Crystal; Symmetry; Functional; Bulk modulus [GPa]
Mn2AgAl3; P4/mmm; DFT (PBEsol); 129
Zr3C2N; P-3m1, trigonal; MACE-MPA-0 (machine-learned potential); 264
CaMg2Rh; Pnma, orthorhombic; PET-MAD-S 1.6 (machine-learned potential); 54
GaIn5P3Sb3; Pmm2, orthorhombic; r2SCAN meta-GGA; 55